interstitial H in amorphous In-Mg oxide (In:Mg = 5:1), charge +1, as a hydroxyl whose O is bonded to Mg at 2.12 Å, In at 2.24 Å, In at 2.29 Å, with the next O 1.9 Å from H; DFT-r2SCAN (remark: a learned potential made the glass; this method's wavenumbers just missed their lab check); harmonic O–H stretch wavenumber: 3457 cm-1; O–H bond length: 0.978 Å; QB(H): 0.58 e
H interstitial in an amorphous In-Sn mixed oxide (In:Sn = 9:1 by moles of metal), q = -1, hydroxyl site: O coordinated by In (2.17 Å), In (2.20 Å), In (2.50 Å), next O 1.72 Å away from H; DFT-r2SCAN (remark: a learned potential made the glass; this method's wavenumbers just missed their lab check); harmonic O–H stretch wavenumber: 3145 cm-1; O–H bond length: 0.992 Å; QB(H): 0.60 e
interstitial H in amorphous In-Hf oxide (In:Hf = 5:1), charge +1, as a hydroxyl whose O is bonded to Hf at 2.17 Å, In at 2.20 Å, In at 2.26 Å, with the next O 1.42 Å from H; DFT-r2SCAN (remark: a learned potential made the glass; this method's wavenumbers just missed their lab check); harmonic O–H stretch wavenumber: 2189 cm-1; O–H bond length: 1.046 Å; QB(H): 0.63 e
interstitial H in amorphous Al-Sn-Zn oxide (Al:Sn:Zn = 1:2:4), charge -1, as a hydroxyl whose O is bonded to Zn at 1.93 Å, Zn at 1.95 Å, with the next O 2.23 Å from H; DFT-r2SCAN (remark: a learned potential made the glass; this method's wavenumbers just missed their lab check); harmonic O–H stretch wavenumber: 3709 cm-1; O–H bond length: 0.967 Å; QB(H): 0.57 e
interstitial H in amorphous In-Sn-Zn oxide (In:Sn:Zn = 1:1:1), charge -1, as a hydroxyl whose O is bonded to In at 2.09 Å, Sn at 2.28 Å, Sn at 2.55 Å, with the next O 2.05 Å from H; DFT-r2SCAN (remark: a learned potential made the glass; this method's wavenumbers just missed their lab check); harmonic O–H stretch wavenumber: 3416 cm-1; O–H bond length: 0.982 Å; QB(H): 0.60 e
H interstitial in amorphous In-Ga-Sn-O (In:Ga:Sn = 1:1:1), charge state -1, OH group bound to Sn (2.06 Å) and In (2.26 Å) through O, H···O distance to the next O 1.47 Å; DFT-r2SCAN (remark: a learned potential made the glass; this method's wavenumbers just missed their lab check); harmonic O–H stretch wavenumber: 2874 cm-1; O–H bond length: 1.005 Å; QB(H): 0.63 e
interstitial H in amorphous In-Si oxide (In:Si = 14:1), charge +1, as a hydroxyl whose O is bonded to In at 2.14 Å, In at 2.19 Å, In at 2.46 Å, with the next O 1.58 Å from H; DFT-r2SCAN (remark: a learned potential made the glass; this method's wavenumbers just missed their lab check); harmonic O–H stretch wavenumber: 2963 cm-1; O–H bond length: 1.003 Å; QB(H): 0.62 e
H interstitial in amorphous In-Mg-Zn-O (In:Mg:Zn = 3:1:2), charge +1, hydroxyl O bonded to Zn at 2.03 and 2.10 Å and In at 2.30 Å, next O at 1.71 Å from H; DFT-r2SCAN (remark: a learned potential made the glass; this method's wavenumbers just missed their lab check); harmonic O–H stretch wavenumber: 3201 cm-1; O–H bond length: 0.991 Å; QB(H): 0.60 e